First-principles data

compound, symmetry, method, result
half-Heusler YNiBi, -, r2SCAN meta-GGA, mean electron effective mass 0.62 m_e
V5W3O20, #1, r²SCAN+U, net magnetic moment 0.11 μB/atom
SrLaFeTiO6, #216, r²SCAN+U shifted to the HSE06 gap, onset of direct absorption at 10 per μm 4.54 eV; direct absorption at 589 nm 0.00 per μm; efficiency of an ideal solar cell 0.5 μm thick by direct absorption 1.2 %
Sr6As2PN, P21/c, r²SCAN+rVV10, electron mass (along b) 0.20 m_e; electron mass (at 14° from a) 0.22 m_e; electron mass (at 14° from the normal to the ab plane) 0.26 m_e
Rb2CuHgCl6, #139, r²SCAN+rVV10, theoretical least direct gap 0.83 eV; theoretical band gap with spin-orbit coupling 0.73 eV
CsScTe2, R-3m, r²SCAN+rVV10 shifted to the HSE06 gap, refractive index at 589 nm (across c) 3.44; refractive index at 589 nm (along c) 2.83
CaLaPd10, #47, r2SCAN meta-GGA, elastic constant (C11) 230 GPa; elastic constant (C12) 98.1 GPa; elastic constant (C13) 98.2 GPa; elastic constant (C22) 190 GPa; elastic constant (C23) 101 GPa; elastic constant (C33) 192 GPa
Zr2FeP, #11, r2SCAN meta-GGA, mean Bader charge (Zr) 1.42 e; mean Bader charge (Fe) -1.13 e; mean Bader charge (P) -1.71 e